DFT results

r²SCAN predicts that Ba2CuZnSn2 in #187 has a shear modulus of 24.3 GPa, a Young's modulus of 60.9 GPa, a Poisson ratio of 0.25, a density of 5.71 g/cm³, a hydrostatic bulk modulus of 40.7 GPa and a universal anisotropy index of 0.10.
r²SCAN predicts that Tb2Rh3Sn5 in #36 has a shear modulus of 45.5 GPa, a Young's modulus of 120 GPa, a Poisson ratio of 0.32, a density of 9.64 g/cm³, a hydrostatic bulk modulus of 110 GPa and a universal anisotropy index of 0.15.
r2SCAN+rVV10 gives NiGaTe2 in #122 a shear modulus of 18.0 GPa, a Young's modulus of 48.9 GPa, a Poisson ratio of 0.36, a density of 6.20 g/cm³, a hydrostatic bulk modulus of 57.7 GPa and a universal anisotropy index of 0.65.
r2SCAN+rVV10 gives beta-BiI a shear modulus of 7.6 GPa, a Young's modulus of 19.8 GPa, a Poisson ratio of 0.30, a density of 6.89 g/cm³, a hydrostatic bulk modulus of 15.6 GPa and a universal anisotropy index of 3.5.
r²SCAN gives CaZn2Ti2O7 in Imm2 a shear modulus of 46.5 GPa, a Young's modulus of 123 GPa, a Poisson ratio of 0.32, a density of 4.45 g/cm³, a hydrostatic bulk modulus of 114 GPa and a universal anisotropy index of 0.40.
r²SCAN gives CaCoPdSi2 in #119 a shear modulus of 67.0 GPa, a Young's modulus of 167 GPa, a Poisson ratio of 0.25, a density of 5.34 g/cm³, a hydrostatic bulk modulus of 110 GPa and a universal anisotropy index of 0.07.
r²SCAN predicts that LaZn2 in #191 has a shear modulus of 17.7 GPa, a Young's modulus of 47.6 GPa, a Poisson ratio of 0.35, a density of 6.53 g/cm³, a hydrostatic bulk modulus of 45.7 GPa and a universal anisotropy index of 3.1.
r²SCAN predicts that VSiSb in #129 has a shear modulus of 114 GPa, a Young's modulus of 269 GPa, a Poisson ratio of 0.17, a density of 6.81 g/cm³, a hydrostatic bulk modulus of 137 GPa and a universal anisotropy index of 0.10.